[r2SCAN] Y2N3 in P-3m1: formation energy = -0.60 eV per atom
[r2SCAN] Ga2Al4P5As in P3m1, -1.5% biaxial strain in the (0001) plane: median energy of the optical transitions = 5.123 eV, energy relative to the unstrained cell = 6.122 meV/atom, mean in-plane stress, positive in tension = -3.162 GPa
[r2SCAN] CdGd3O in R-3m, -1% axial strain in the [0001] direction: magnetic moment = 0.00 μB per atom
[rSCAN] Sc3TlC in Pm-3m: calculated band gap = 0.00 eV
[vdW-DF-cx] Mg6Zn4CdSi in Cmmm (remark: doubtful): density of states within about 0.4 eV of the Fermi level = 0.313 states/eV per atom
[HSE06] Cd3Mg3S2Se4 in P3m1: calculated smallest direct gap = 2.262 eV, hole mass (harmonic mean over directions) = 0.519 m_e
[PBEsol] AuCoCu2In8 in I4/mmm: lowest optical phonon at the zone centre (negative if imaginary) = 65.26 cm⁻¹
[LDA] ZrS2, sheet: calculated band gap = 0.96 eV
[r2SCAN+D3(BJ)] Al8Mo in I4/mmm: volume = 15.3 Å³ per atom
[HSE06] AlGa4InN6 in R3: lattice constant a = 5.593 Å, lattice constant c = 15.69 Å, density = 5.915 g/cm³, mean distance to the nearest neighbour = 1.937 Å, shortest distance from Ga to its first shell of neighbours = 1.938 Å, longest distance from Ga to its first shell of neighbours = 1.995 Å
[r2SCAN+rVV10] Cr3Fe2O12 in P21/c (remark: not the ground state): largest spin moment on one atom = 3.961 μB
[MACE-MPA-0 (machine-learned potential)] GeNdSi in Cmcm: formation energy = -0.56 eV per atom